Compound & Space group & System & Method & Result \\
\hline
Sc$_{3}$Mg$_{8}$Al & P-3m1 & - & r²SCAN & shear modulus μ 27 GPa; Young's modulus 68 GPa \\
KOsF$_{6}$ (potassium hexafluoroosmate(V)) & R-3 & - & HSE & calculated direct band gap 3.80 eV; calculated electronic band gap E$_{g}$ with SOC included 3.35 eV \\
stishovite (silica) & - & interstitial Li ($\mathrm{Li_{i}}$) & the study of a defect (r²SCAN, against HSE06's band edges, with one trapped carrier's self-interaction removed) & mid-gap defect formation energy in the most favourable chemical-potential limit 3.44 eV; energy to form the interstitial from its elemental reservoir at a mid-gap Fermi level 1.28 eV \\
Ca$_{7}$Ag$_{24}$BeF$_{48}$ & Cm & - & HSE & calculated direct band gap 0.52 eV \\
BaCu$_{2}$O$_{4}$ & Cmmm & - & r²SCAN+U & D$_{calc}$ 4.98 g/cc; energy above the lowest-energy combination of other phases -24 meV/atom \\
CsRbHf$_{4}$Zr$_{4}$N$_{10}$ & Pmc2$_{1}$ & - & r²SCAN+rVV10 & bulk modulus 175 GPa \\
ZnAlPS & Pmc2$_{1}$ & - & HSE & calculated E$_{g}$ 3.1 eV \\
La$_{2}$ThAlC & P4/mmm & - & r²SCAN & net magnetization 0.0 μB per atom \\
(110)-oriented ordered Hf$_{0.5}$Zr$_{0.5}$N surface & P4/mmm & slab: large & RPBE & ΔE_H (RPBE) -0.33 eV \\
HfNb$_{2}$O$_{7}$ & Pa-3 & - & r²SCAN & bulk modulus 53 GPa \\
Sr$_{3}$MgGe$_{5}$O$_{14}$ & P321 & - & derived from HSE06, and from the study of self-trapping (r²SCAN, with the carrier's self-interaction removed) & calculated band gap minus the self-trapped hole level depth 2.34 eV \\
Zr$_{12}$Si$_{8}$SeS$_{3}$ & P-1 & - & r²SCAN & atomic volume 18 A^3/atom \\